Calculated properties

DFT-r2SCAN run on amorphous InGaZnO4, H atom (neighbours Zn at 1.69 Å (which has 3 O), Zn at 1.77 Å (3 O); nearest O at 2.63 and 2.79 Å) at an O vacancy holding one H (charge 0; as H on metal; the missing O was bonded to 1 Ga and 3 Zn; nearest metals Zn at 1.7 Å, Zn at 1.9 Å, Ga at 2.1 Å, Zn at 2.2 Å and In at 3.4 Å) (remark: not checked against measurements; a learned potential made the glass; it may ionize in a larger cell; this form is never the stable one in HSE06) finished: ¹H isotropic hyperfine coupling constant = 243 MHz, ¹H hyperfine interaction along the principal axis of weakest coupling = 240 MHz, second-strongest principal hyperfine coupling to the hydrogen-1 nucleus = 242 MHz, ¹H hyperfine coupling tensor principal component (largest in magnitude) = 247 MHz